DFT-r2SCAN run on AlGaBaO4 in C2 finished: C44 = 50.0 GPa, C55 = 47.9 GPa, C66 = 31.9 GPa, C15 = 15.4 GPa, C25 = -2.9 GPa, C35 = 6.1 GPa
r2SCAN+U run on double perovskite WNiCa2O6 finished: C44 = 96.7 GPa, C55 = 79.3 GPa, C66 = 73.1 GPa, C15 = 3.4 GPa, C25 = -3.8 GPa, C35 = 9.3 GPa